With HSE06, we obtain for Ti$_2$Ru$_3$In [#123] a mean density of states in a window of roughly ±0.2 eV centred on E$_F$ of 0.365 states/eV per atom. Calculations on Zr$_2$PtSi$_2$ [#127] with mBEEF yield a mean density of states in a window of roughly ±0.2 eV centred on E$_F$ of 0.443 states/eV per atom. Calculations on SbRh$_3$ [#221] with SCAN yield a mean density of states in a window of roughly ±0.2 eV centred on E$_F$ of 0.429 states/eV per atom and a mean Fermi speed of 3.861 10⁵ m/s. Calculations on Nb5Ag [Cmmm] with r2SCAN yield a mean density of states in a window of roughly ±0.2 eV centred on E$_F$ of 0.931 states/eV per atom.